Simulation summary

HSEsol predicts that rhombohedral Sn3Pt3LaBa2 (R32) has an atomic volume of 26.8 A^3/atom.

DFT-r2SCAN predicts that orthorhombic Hg3S2Se (Imm2) has an atomic volume of 27.2 A^3/atom.

DFT-r2SCAN predicts that tetragonal Ni8CrV (P4/m) has an atomic volume of 10.6 A^3/atom.

DFT-r2SCAN gives tetragonal Nb2CuSb3 (P-4m2) an atomic volume of 19.8 A^3/atom.

DFT-r2SCAN predicts that triclinic Ga3NPBi (P1) has an atomic volume of 19.8 A^3/atom.

DFT-r2SCAN predicts that rhombohedral TiSc2N2 (R-3m) has an atomic volume of 13.2 A^3/atom.

MS0 predicts that tetragonal ordered In0.5Al0.5P (P-4m2) (pressure: 0.5 GPa) has an atomic volume of 22.9 A^3/atom.

MS0 gives tetragonal Au2Pt4CdMg5 (I4/mmm) an atomic volume of 16.0 A^3/atom.

DFT-PBEsol gives monoclinic Al3CuNi2 (P2/m) an atomic volume of 12.1 A^3/atom.

DFT-PBEsol gives trigonal MgCsSbCl6 (P312) an atomic volume of 33.3 A^3/atom.

DFT-r2SCAN predicts that rhombohedral Ga5PBi3Sb (R3m) has an atomic volume of 28.9 A^3/atom.

DFT-r2SCAN gives trigonal YCdRbF6 (P312) an atomic volume of 20.0 A^3/atom.